{"compound": "Sr2Pd3In", "space_group": "R-3m", "method": "MACE-MPA-0 (machine-learned potential)", "E_form [eV per atom]": -0.65}
{"compound": "Ca2GaNbO6", "space_group": "I4/m", "method": "GGA-PBEsol", "static dielectric constant": 43.7}
{"compound": "Na2HgSiS4", "space_group": "I-42m", "system": "uniaxial strain ε = -4.5% along [110]", "method": "HSE", "lowest optical phonon frequency at Γ (imaginary shown as negative) [1/cm]": 42.09}
{"compound": "Zn2Cu", "space_group": "P4/nmm", "system": "(001) in-plane biaxial strain of -3.6%", "method": "HISS", "lowest optical phonon frequency at Γ (imaginary shown as negative) [1/cm]": 80.51}